- WBe$_{12}$(101) (space group I4/mmm): r²SCAN r2SCAN-calculated energy of nondissociative adsorption of H$_{2}$ -0.14 eV
- ScSnO(102) (space group P4/nmm): r²SCAN r2SCAN-calculated energy of nondissociative adsorption of H$_{2}$ -0.17 eV
- Y$_{3}$Ni$_{6}$Al$_{2}$(110) (space group Im-3m): r²SCAN r2SCAN-calculated energy of nondissociative adsorption of H$_{2}$ -0.15 eV
- Cu$_{2}$CdSnSe$_{3}$S(010) (space group Cm): r²SCAN r2SCAN-calculated energy of nondissociative adsorption of H$_{2}$ -0.08 eV
- Ca$_{2}$GeO$_{4}$(100) (space group Pnma): r²SCAN r2SCAN-calculated energy of nondissociative adsorption of H$_{2}$ -0.14 eV
- Ag$_{2}$CdSnSe$_{3}$S(010) (space group Cm): r²SCAN r2SCAN-calculated energy of nondissociative adsorption of H$_{2}$ -0.08 eV
- LaNb$_{3}$O$_{9}$(10-1) (space group P2$_{1}$/m): r²SCAN r2SCAN-calculated energy of nondissociative adsorption of H$_{2}$ -0.11 eV
- La6CoIn2 (space group C2/m), (20-1) surface: r²SCAN r2SCAN-calculated energy of nondissociative adsorption of H$_{2}$ -0.20 eV
- Zr$_{2}$NbB$_{6}$(10-13) (space group P6/mmm): r²SCAN r2SCAN-calculated energy of nondissociative adsorption of H$_{2}$ -0.37 eV
- Zr$_{5}$Pb$_{3}$Sn(10-10) (space group P6$_{3}$/mcm): r²SCAN r2SCAN-calculated energy of nondissociative adsorption of H$_{2}$ -0.28 eV
- monoclinic InTaO$_{4}$(010): r²SCAN r2SCAN-calculated energy of nondissociative adsorption of H$_{2}$ -0.12 eV
- Lu$_{3}$Tl(0001) (space group P6$_{3}$/mmc): r²SCAN r2SCAN-calculated energy of nondissociative adsorption of H$_{2}$ -0.16 eV